Simulation summary

MACE-MPA-0 (machine-learned potential) predicts that Pt3FePdNi3 (space group P4mm) has a lowest optical phonon frequency at Γ (imaginary shown as negative) of 52.69 1/cm.
SevenNet-l3i5 (machine-learned potential) gives TaCs₂Br₄I₂ (space group I4/mmm, tetragonal) a lowest optical phonon frequency at Γ (imaginary shown as negative) of 19.32 1/cm.
MACE-MPA-0 (machine-learned potential) predicts that RuVMo2N2 (space group Amm2) has a lowest optical phonon frequency at Γ (imaginary shown as negative) of -121.4 1/cm.
PET-OMat-S (machine-learned potential) gives Al₆CuIr (space group P6̄m2, hexagonal) a lowest optical phonon frequency at Γ (imaginary shown as negative) of -117.0 1/cm.
SevenNet-l3i5 (machine-learned potential) gives Sr₉Te₂SeC₉ (space group P6̄2m, hexagonal) a lowest optical phonon frequency at Γ (imaginary shown as negative) of 50.42 1/cm.
SevenNet-0 (machine-learned potential) gives InLi₂RbF₆ (space group R3̄, rhombohedral) a lowest optical phonon frequency at Γ (imaginary shown as negative) of 52.49 1/cm.
vdW-DF2 gives Bi₂Yb₄O (space group I4/mmm, tetragonal) a lowest optical phonon frequency at Γ (imaginary shown as negative) of 14.69 1/cm, a lowest photon energy hν with α ≥ 10 μm⁻¹ of 1.344 eV, a R(589 nm) of 35.47 %, a RI at 589 nm of 3.608, an extinction coefficient κ (λ = 589 nm) of 1.062 and a RI at 193 nm of 1.181.
SevenNet-l3i5 (machine-learned potential) predicts that Sn₁₂Cr (space group Im3̄, cubic) has a lowest optical phonon frequency at Γ (imaginary shown as negative) of 31.63 1/cm.
PET-OMAD-S (machine-learned potential) predicts that PtCs₂TeO₆ (space group P3̄m1, trigonal) has a lowest optical phonon frequency at Γ (imaginary shown as negative) of 32.65 1/cm.
SevenNet-l3i5 (machine-learned potential) predicts that RuGaH6 (space group R-3) has a lowest optical phonon frequency at Γ (imaginary shown as negative) of -97.87 1/cm.
HSEsol+SOC predicts that MgLi₃O (space group Pm3̄m, cubic) has a lowest optical phonon frequency at Γ (imaginary shown as negative) of 159.0 1/cm.
DFT-PBEsol gives ScAl6GaP8 (space group P3m1) a lowest optical phonon frequency at Γ (imaginary shown as negative) of 17.16 1/cm.